ZnO (space group F-43m), F on O's site, in the growth that favours it most
functional: r2SCAN with HSE06 band edges
remark: further charges may be stable
formation energy ΔE_f with the Fermi level at the center of the bandgap: -0.81 eV

alpha-BaHf(PO4)2, Ba self-interstitial (Ba_i)
functional: r2SCAN with HSE06 band edges
remark: further charges may be stable
E(2+/+) - E_VBM: 5.37 eV
E_CBM - E(2+/+): 1.46 eV

In3AlSb4 (space group P-43m, cubic), Mg substituting for In (MgIn)
functional: HSE06
E(0/−) - E_VBM: 0.02 eV
E_CBM - E(0/−): 0.81 eV

CdGeN2 (space group Pna21), C on N's site, site 4a at 0.11 0.16 0.42
functional: r2SCAN with HSE06 band edges
emission bandwidth at 300 K for hole capture by a center of charge -1: 0.37 eV